Computed values

m-zirconia, Si$_\text{Zr}$–Si$_\text{Zr}$ center, charge +1, spin 1/2, about C1 symmetry, nucleus: Zr with 7 O at 2.05 to 2.26 Å, 2.21 Å from the atom with the most spin; DD-PBE0 on HSE06 geometries (remark: the isotropic part is numerically unsure by about 3 MHz; the isotropic part lacks core polarization); isotropic ⁹¹Zr hyperfine coupling a: 10.4 MHz